Computed values

Formula; Case; Method; Remark; Result
free-standing (201) slab of antipolar orthorhombic (Pbca) HfO2 with 12 cation layers; indices in the a, b, c = 10.0, 5.2, 5.0 Å setting, adsorbate-free; one-shot HSE06 on r²SCAN+rVV10 orbitals and geometries; not checked against measurements; "γ_surf (mean of both faces) 1.6 J m⁻²; energy difference E − Em (m: bulk monoclinic P21/c phase) 362.4 meV per cation; relative energy of the parent bulk polymorph, referenced to bulk monoclinic P21/c 56.9 meV per cation"
free-standing (100) slab of tetragonal (P42/nmc) ZrO2 with 7 cation layers; indices in the a, b, c = 3.6, 3.6, 5.2 Å setting, adsorbate-free; r²SCAN+rVV10; not checked against measurements; "γ_surf (mean of both faces) 1.7 J m⁻²; energy difference E − Em (m: bulk monoclinic P21/c phase) 640.9 meV per cation; relative energy of the parent bulk polymorph, referenced to bulk monoclinic P21/c 60.9 meV per cation; abs(E_vac(top face) − E_vac(bottom face)) 0.01 eV"
freestanding (100)-oriented monoclinic Hf0.5Zr0.5O2 (P21/c) thin film with a thickness of 6 cation layers; Hf and Zr on alternate atomic planes, top and bottom surfaces each with 1 × (2 Cl in place of one O) per 27 Å² cell; r²SCAN on r²SCAN+rVV10 geometries; not checked against measurements; "γ_surf (mean of both faces, relative to the crystal and free HCl and H2O at 0 K) 1.0 J m⁻²; energy with respect to the bulk monoclinic (P21/c) phase and isolated HCl and H2O molecules at 0 K 298.2 meV per cation; E(products) − E(reactants) per O replaced by 2 Cl when the clean slab reacts with HCl and liberates H2O -1.355 eV; abs(E_vac(top face) − E_vac(bottom face)) 0.00 eV"